First-principles data

monoclinic Sc$_{3}$BN$_{4}$ (No. 11); r2SCAN meta-GGA; average volume per atom 11.5 Å^3/atom
trigonal Al$_{3}$P$_{2}$As (No. 156), +0.8% biaxial strain in the (0001) plane; revPBE+D3(BJ); average volume per atom 20.8 Å^3/atom